formula	case	method	remark	result
silanol-terminated SiO2 (α-cristobalite, (101) face) with 4.9 single ≡Si–OH sites per nm²	S atom (in ClHSSb; bonded to H and Sb; accepting an H bond from O) of the adsorbed product of the step O-SbCl2* + H2S → O-SbCl(SH)* + HCl (earlier: SbCl3 binds at O-H and loses Cl as HCl), θ = 0.61 nm⁻²	r²SCAN ΔSCF on r²SCAN+rVV10 geometries	its lab check passed, but had no case like this; the product may have lower forms; less sure, as electrons probably drifted into a level that the hole pulls down	S 2p3/2 core ionization energy (relative to the vacuum level of the surface with no adsorbate, calibrated using one experimental peak) 168.58 eV
bare, unpassivated (001) surface of the C54 polymorph of TiSi2	S atom (bonded to C, and to Si and Ti of the surface) of intact adsorbed COS, θ = 0.64 nm⁻²	PBEsol ΔSCF on r²SCAN+rVV10 geometries	its lab check passed, but had no case like this; the thin slab distorts; the surface is metastable, as it has a lower form; partly dissociated, with a bond stretched by over 18%	S 2p3/2 binding energy (referenced to the Fermi level, calibrated to one measured line) 162.32 eV
bare a-Al2O3 surface	S atom (in C2H5S; bonded to C, and to Al of the surface) of reacted EtSH (split into C2H5S (on Al) and H (on O)), θ = 0.90 nm⁻²	PBEsol ΔSCF on r²SCAN+rVV10 geometries	its lab check passed, but had no case like this; one small patch, and a learned potential made the glass; other products may be lower	S 2p3/2 core ionization energy (relative to the vacuum level of the surface with no adsorbate, calibrated using one experimental peak) 167.08 eV
clean (111) surface of nickel	S atom (in C2H5S; bonded to C, and to 3 Ni of the surface) of reacted EtSH (split into C2H5S (on Ni) and H (on Ni)), θ = 1.20 nm⁻²	r²SCAN ΔSCF on r²SCAN+rVV10 geometries	its lab check passed, but had no case like this; other products may be lower	S 2p3/2 binding energy (referenced to the Fermi level, calibrated to one measured line) 162.30 eV